| formula | symmetry | method | result |
|---|---|---|---|
| NiRh2Pd | P4/mmm | r²SCAN | real dielectric function ε1(633 nm) -21; optical dielectric constant (imaginary part, 633 nm) 26 |
| ordered MgHf0.5Zr0.5 | P21/m | r²SCAN | ρλ product along the least favorable axis 27.9 ×10⁻¹⁶ Ω m² |
| SrAgAl4 | Cmcm | r²SCAN | ratio of absorption cross-section to particle volume for a small sphere suspended in water at wavelengths of 400 to 700 nm 11 μm²/μm³; ratio of absorption cross-section to particle volume for a small sphere suspended in water at wavelengths of 700 to 1350 nm 3.7 μm²/μm³ |
| SrCa2Au2 | P4/mbm | r²SCAN | ρλ product along the least favorable axis 23.0 ×10⁻¹⁶ Ω m² |
| C14H18O4 | P21 | HSE06 | theoretical minimum direct energy gap 4.37 eV; theoretical band gap in the presence of spin-orbit coupling 4.37 eV |
| La2GeS5 | P21/c | r2SCAN+rVV10 | energy separation ΔE to the next valence band 0.14 eV |
| Hf3MnCo8 | R3m | r²SCAN | average net Bader charge per Hf atom 1.47 e; average net Bader charge per Mn atom 0.41 e; average net Bader charge per Co atom -0.60 e |
| Hg2ZnSe3 | Cc | r2SCAN+rVV10 | Hg 5d orbital occupancy per atom 10; band center ε_5d − EF of occupied Hg states -6.63 eV; Zn 3d orbital occupancy per atom 10; band center ε_3d − EF of occupied Zn states -6.71 eV; Se 4p orbital occupancy per atom 5.0; band center ε_4p − EF of occupied Se states -2.64 eV |